r²SCAN+rVV10 shifted to the HSE06 gap run on B1 Cs2 Ga1 Se4 (C2, #5) finished: refractive index at 589 nm (perpendicular to the bc plane) = 2.10, refractive index at 589 nm (along b) = 2.13, refractive index at 589 nm (along c) = 2.33
r²SCAN+rVV10 shifted to the HSE06 gap run on C18H20CoN4O6 (P-1) finished: refractive index at 589 nm (at 21° from a) = 1.53, refractive index at 589 nm (at 14° from c) = 1.75, refractive index at 589 nm (at 9° from b) = 1.82
r²SCAN+rVV10 shifted to the HSE06 gap run on C6H2Cl4 (P2_1/c, #14) finished: refractive index at 589 nm (at 21° from a) = 1.59, refractive index at 589 nm (along b) = 2.04, refractive index at 589 nm (at 34° from c) = 2.06
r²SCAN+rVV10 shifted to the HSE06 gap run on C12H9F3N2Si (P-1) finished: refractive index at 589 nm (at 31° from a) = 1.55, refractive index at 589 nm (at 37° from b) = 1.90, refractive index at 589 nm (at 59° from c) = 2.88